Cd2Zn2S3Se (space group Pm) / DFT (PBEsol) (remark: without LO-TO splitting) / maximum zone-center phonon frequency (no LO-TO splitting): 312 1/cm